At the r²SCAN level, an In atom (bonded to 6 O; 3.44 Å from the defect) at an O vacancy holding two H (charge +2; as one H on metal and a hydroxyl; the missing O was bonded to 2 In and 1 Ga; nearest metals In at 2.0 Å, In at 2.1 Å, Ga at 2.8 Å, Ga at 3.0 Å and Ga at 3.4 Å) in amorphous In-Ga-Zn oxide (In:Ga:Zn = 3:2:1) (remark: not checked against measurements; a learned potential made the glass; without the cell's charged background, about 0.2 eV higher per unit of positive charge; with the core hole its sign may differ) shows an initial-state In 1s binding energy relative to the average for indium in the defect-free film of -0.18 eV and an initial-state In 1s core-level binding energy shift relative to the same atom in the defect-free structure of -0.06 eV. At the r²SCAN level, an In atom (bonded to 5 O; 3.46 Å from the defect) at interstitial H (charge -1; as a hydroxyl; nearest metals In at 2.4 Å, In at 2.7 Å, In at 2.8 Å, In at 2.8 Å and Zn at 3.2 Å) in amorphous In-Zn-O with In:Zn = 5:1 (remark: not checked against measurements; a learned potential made the glass; it may ionize in a larger cell; metals trap two of the electrons, and in HSE06 such forms are almost never as stable as charge +1; includes a lasting rearrangement of the glass; without the cell's charged background, about 0.2 eV higher per unit of positive charge; with the core hole its sign may differ) shows an initial-state In 1s binding energy relative to the average for indium in the defect-free film of 0.61 eV and an initial-state In 1s core-level binding energy shift relative to the same atom in the defect-free structure of 0.47 eV. According to r²SCAN, an In atom (with a share of the trapped electrons; neighbours O at 2.10, 2.16, 2.16 and 2.58 Å; nearest metal In at 2.75 Å; 3.05 Å from the defect) at interstitial H (charge -1; as a hydroxyl; nearest metals In at 2.6 Å, In at 2.7 Å, In at 2.7 Å, In at 2.9 Å and In at 2.9 Å) in In2O3 (amorphous) (remark: not checked against measurements; a learned potential made the glass; metals trap two of the electrons, and in HSE06 such forms are almost never as stable as charge +1; includes a lasting rearrangement of the glass; without the cell's charged background, about 0.2 eV higher per unit of positive charge; with the core hole its sign may differ) has an initial-state In 1s binding energy relative to the average for indium in the defect-free film of 0.20 eV and an initial-state In 1s core-level binding energy shift relative to the same atom in the defect-free structure of 0.18 eV.